PBEsol ΔSCF on HSE06 geometries run on SiO2 on (001) silicon (model 2), Si atom (bonded to 2 O at 1.60 to 1.62 Å, 1 N at 1.72 Å and 1 Si at 2.39 Å; bonded to the added N; 0.6 Å into the Si from the interface) at a regular Si-Si bond with added H and NH2 (charge 0; 0.4 Å into the Si from the interface) in a stack (remark: atoms' shifts narrowly missed their lab check; one small model of the interface; the frozen core made Si's shifts 12% too large in test molecules) finished: core-level Si 2p binding-energy shift (relative to the mean line inside the Si without the defect) = 1.90 eV, initial-state part of the Si 2p shift (relative to the mean line inside the Si without the defect) = 0.88 eV, final-state (screening) part of the Si 2p shift (relative to the mean line inside the Si without the defect) = 1.02 eV